Simulation summary

[RPBE ΔSCF on r²SCAN+rVV10 geometries] bare Mo(110) surface, C atom (bonded to 2 H and 2 C) of intact adsorbed butanal, surface coverage 0.89 nm⁻² (remark: not checked against measurements): core-level C 1s binding-energy shift (relative to C bonded to 2 H and 2 C in gaseous butanal, 1.52 and 1.52 Å from its heavy neighbours, after adding the adsorbate-free surface's work function) = -1.30 eV
[LAK ΔSCF on r²SCAN geometries] m-phase HfO2(010) film between TiN(001) contacts with 7.5 added oxygen atoms per square nanometer, Hf atom (bonded to 5 O at 1.99 to 2.13 Å; 2.1 Å from the defect's centre; 3.1 Å into the monoclinic HfO2(010) from the electrode's outer plane) at an O vacancy (1.6 Å into the monoclinic HfO2(010) from the electrode's outer plane) in a stack (remark: atoms' shifts narrowly missed their lab check; one small model of the interface; a lower structure may be missing; a final state screened by an electron from the metal, up to 1 eV under the poorly screened one; the frozen core made Hf's shifts 21% too large in test molecules): ΔBE (Hf 4f, same atom, with defect minus without) = 0.21 eV
[HSE] monoclinic HfO2, Ti interstitial (Ti_i), overall spin moment 0 μB when the defect charge is +4, 1 μB when it is +3 (remark: such values missed their lab check): emission FWHM at 0 K for electron capture in charge state +4 = 0.50 eV
[a collision-limit estimate on r²SCAN-D4//PBE0-D3(BJ)] gas-phase reaction NbF4I → NbF4 + I (remark: not checked against measurements): maximum possible log10 k∞ at 200 °C, k∞ in s⁻¹ = -8.5, maximum possible log10 k∞ at 300 °C, k∞ in s⁻¹ = -4.1, maximum possible log10 k∞ at 400 °C, k∞ in s⁻¹ = -1.0
[ωB97M-V//ωB97X-D3(BJ)] gas-phase dissociation SiMe(OEt)⁺ → Si(OEt)⁺ + CH3 (remark: not checked against measurements): dissociation energy at 0 K = 1.30 eV
[r²SCAN] amorphous In-Ga-Zn oxide (In:Ga:Zn = 1:1:4), O atom (bonded to 1 Ga and 3 Zn; 2.54 Å from the defect) at an O vacancy (charge +2; the missing O was bonded to 1 In and 3 Zn; nearest metals Zn at 2.4 Å, Zn at 2.4 Å, Zn at 2.4 Å, In at 2.6 Å and Zn at 3.1 Å) (remark: such values missed their lab check; a learned potential made the glass; includes a lasting rearrangement of the glass): ¹⁷O NMR quadrupolar coupling parameter C_Q = 1.41 MHz, EFG asymmetry parameter η = 0.71
[r²SCAN] low-density a-InGaZnO4 (ρ = 5.24 g/cm³), In atom (bonded to 5 O; 2.72 Å from the defect) at interstitial H (charge +1; as a hydroxyl; nearest metals In at 2.6 Å, In at 2.7 Å, Ga at 3.0 Å, Ga at 3.1 Å and Zn at 3.1 Å) (remark: such values missed their lab check, which had only other elements; a learned potential made the glass): C_Q(¹¹⁵In) = -290 MHz, EFG asymmetry parameter η = 0.74
[LC-ωPBE-D3(BJ)/SMD//B3LYP-D4] aqueous cleavage of the P-O bond of PO(OH)2-OPO(OH)2 (a cluster model of phosphosilicate glass) by water (helped by H3PO4), 3 additional explicit water molecules, 1 M etchant, direct pathway without adduct formation (remark: this method missed its lab check; the change with temperature is unreliable): log10 of the pseudo-first-order Eyring rate constant per bond in s⁻¹ at 80 °C and 1 mol/L etchant = -5.9, log10 of the pseudo-first-order Eyring rate constant per bond in s⁻¹ at 160 °C and 1 mol/L etchant = -2.2
[rev-vdW-DF2] Co(PF2)_ads → Co_ads + PF2_ads step on the Al/Co-terminated CoAl(110) surface: d(Co–F) at the transition state for the bond being cleaved = 2.87 Å, modulus of the imaginary harmonic frequency of the transition structure on a rigid slab = 58 cm^-1, net Bader charge of the adsorbate at the transition state = -0.81 e, zero-point vibrational energy correction to the forward reaction barrier = 0.00 eV
[r²SCAN+rVV10] fluorinated anatase TiO2(001), with 4.7 terminal F per nm², etch step HCl(g) → Cl (on 1 Ti) + H (on 1 O) (HCl splitting its H-Cl bond, starting over Ti and O), 1.28 nm² surface cell: Bader charge of the reacting Ti atom in the activated complex = 2.34 e, Bader charge of the reacting O atom in the activated complex = -1.11 e, Bader charge of the reacting Cl atom in the activated complex = -0.43 e, Bader charge of the reacting H atom in the activated complex = 0.45 e
[RPBE] Ti at the (21-31) twin boundary in hcp Ru, one solute atom per 0.93 nm² (remark: the same calculation in r2SCAN missed its lab check): lowest segregation energy, referenced to a substitutional site in bulk Ru (negative values favour segregation) = -0.48 eV
[PBE0-D3(BJ)//ωB97X-D3(BJ)] gas-phase dissociative ionization e⁻ + P(NMe2)2 → P(NMe2)⁺ + NMe2 + 2 e⁻ (remark: not checked against measurements): thermochemical threshold at 0 K = 9.61 eV